Calculated properties

Task: estimate the RPBE at r2SCAN's lattice result for substitutional boron on the silicon site (B_Si) in Si₂N₂O (Cmc2₁, orthorhombic) (charge state +1, C1 symmetry).
Answer: bond length B-O (at the defect) 1.461 Å

Q: What does RPBE at r2SCAN's lattice give for the complex formed by substitutional boron on the germanium site and the oxygen interstitial (B_Ge–Oᵢ) in zinc-blende SiGe (F4̄3m, cubic) (ordered alloy, q = -1, point group Cs)?
A: The bond length B-O (at the defect, 64-site cell, one k-point) is 1.415 Å.